DFT results

According to HSE06 ΔSCF, a Si atom (bonded to 1 O at 1.66 Å and 3 Si at 2.37 to 2.61 Å; 1.4 Å from the defect's centre; 0.9 Å into the Si from the interface) at an O vacancy (charge 0; 0.4 Å into the Si from the interface) in a stack of SiO₂/Si(001) (model 3) (remark: atoms' shifts narrowly missed their lab check; one small model of the interface; the frozen core made Si's shifts 12% too large in test molecules) has a Si 2p CLS vs. the average BE inside defect-free Si of 1.17 eV.